Simulation summary

## Cu3Ni3In2Sb2 (Pmm2)
GGA-PBEsol results
E_form: -0.05 eV atom⁻¹

## Zr3Ti2Ge3 (P63/mcm)
GGA-PBEsol results
E_form: -0.89 eV atom⁻¹

## Zn2AsF (R3m)
GGA-PBEsol results
E_form: -0.65 eV atom⁻¹

## Co2Ni2SiGe3 (Pm)
PET-OMat-S (machine-learned potential) results
E_form: -0.31 eV atom⁻¹